First-principles data

Task: estimate the r2SCAN result for cubic double perovskite Ba2YMoO6.
Answer: density 6.23 g/cm³, energy above competing phases -19 meV/atom, cohesive energy 6.16 eV/atom and states at Fermi level 0.29 per eV per atom

Task: estimate the BEEF-vdW result for MnAsO2(OH) in Cc.
Answer: formation energy -1.22 eV per atom

Task: estimate the r2SCAN result for PbIBr in Pnma.
Answer: electronic permittivity by r2SCAN 6.77

Q: What does r2SCAN+D4 give for Hg3SeS2 in C2?
A: The magnetic moment is 0.00 μB per atom.

Task: estimate the r2SCAN result for SrMnCoP2 in P4/nmm.
Answer: density 4.86 g/cm³, energy above competing phases 4 meV/atom, cohesive energy 4.21 eV/atom and states at Fermi level 0.24 per eV per atom

Q: What does r2SCAN+D4 give for (C6O2Br4)(Cl2) in P2_1/c?
A: The formation energy is -0.04 eV per atom.

Task: estimate the HSE06 result for La2PdPtBi2 in I-42d.
Answer: volume 27.4 Å³ per atom

Task: estimate the r2SCAN result for NaCoGeO4 in P-6 (non-spin-polarized).
Answer: formation energy -1.67 eV per atom

Task: estimate the PBE result for Nb4O3 in Pm-3m.
Answer: shear modulus 65 GPa and Young's modulus 179 GPa

Task: estimate the PBE result for HoRuGe in Pnma.
Answer: bulk modulus 126 GPa

Task: estimate the HSE06+D3 result for Bi2ZnTiO6 in Pm.
Answer: magnetic moment 0.00 μB per atom

Q: What does r2SCAN give for LiMn3C in Pm-3m?
A: The density is 4.69 g/cm³, the cohesive energy is 3.79 eV/atom and the states at Fermi level is 0.482 per eV per atom.

Q: What does r2SCAN give for Na4TiSe4 in P-42_1c?
A: The magnetic moment is 0.00 μB per atom.

Q: What does r2SCAN give for Ru2SiAs in P2_1/m?
A: The volume is 14.2 Å³ per atom.

Q: What does HSEsol give for KLiGeF6 in R3?
A: The formation energy is -2.89 eV per atom.

Q: What does PBE give for EuCr2SiB5 in Imm2?
A: The formation energy is -0.36 eV per atom.